{"formula": "gaseous Ga(CF3)2⁺", "case": "singlet, cation of: bis(trifluoromethyl)gallium", "xc": "ωB97X-D3(BJ)", "Ga partial atomic charge (Hirshfeld) [e]": 0.87, "Hirshfeld charge on each trifluoromethyl ligand [e]": 0.07}
{"formula": "gaseous GaFBr2⁻", "case": "doublet, anion of: dibromofluorogallium", "xc": "ωB97X-D3(BJ)", "Ga partial atomic charge (Hirshfeld) [e]": 0.16, "F partial atomic charge (Hirshfeld) [e]": -0.40, "charge on each bromine atom by Hirshfeld partitioning [e]": -0.38, "unpaired spin population on gallium from Hirshfeld analysis": 0.68, "unpaired spin population on fluorine from Hirshfeld analysis": 0.06, "unpaired spin population on each bromine from Hirshfeld analysis": 0.13}
{"formula": "gaseous GaF2(NH2)⁻", "case": "doublet, anion of: amidodifluorogallium", "xc": "ωB97X-D3(BJ)", "Ga partial atomic charge (Hirshfeld) [e]": 0.17, "charge on each fluorine atom by Hirshfeld partitioning [e]": -0.42, "Hirshfeld fragment charge of the amide (NH2) ligand [e]": -0.33, "unpaired spin population on gallium from Hirshfeld analysis": 0.73, "unpaired spin population on each fluorine from Hirshfeld analysis": 0.06, "Hirshfeld N_α − N_β for the amido ligand": 0.15}
{"formula": "gaseous GaMe2(OiPr)⁻", "case": "doublet, anion of: isopropoxodimethylgallium", "xc": "ωB97X-D3(BJ)", "Ga partial atomic charge (Hirshfeld) [e]": 0.11, "q_Hirshfeld per Me ligand [e]": -0.32, "Hirshfeld charge of the isopropoxy group [e]": -0.47, "unpaired spin population on gallium from Hirshfeld analysis": 0.71, "lowest Hirshfeld spin population among the CH3 ligands": 0.10, "highest Hirshfeld spin population among the methyl ligands": 0.11}